DFT results

## β-Ga2O3(010), fluorinated to 2.9 nm⁻² terminal and 8.7 nm⁻² bridging F, surface Ga atom (bonded to 2 O and 2 F, and to Cl of the adsorbate; 1.2 Å below the adsorbate-free surface's top heavy atom) beside reacted HfCl4 (split into Cl3Hf (on F and Ga) and Cl (on Ga)), coverage 0.73 × 10¹⁴ cm⁻²
r²SCAN+rVV10 results
remark: the surface is metastable, as it has a lower form; other products may be lower
shortest Ga–O bond length: 1.84 angstrom
longest Ga–O bond length: 1.87 angstrom
shortest Ga–F bond length: 1.98 angstrom
longest Ga–F bond length: 2.03 angstrom
surface–adsorbate Ga–Cl bond length: 2.21 angstrom